First-principles data

1. GaAl2As3 (100) in Imm2, No. 44, 12.1 Å film: r²SCAN mean distance to the nearest neighbour 2.437 Å, distance between the film's outermost nuclei 10.49 Å, shortest distance between two atoms 2.419 Å
2. Hf5GeN8 in R-3m, No. 166: BLYP hole mass (harmonic mean over directions) 0.634 m_e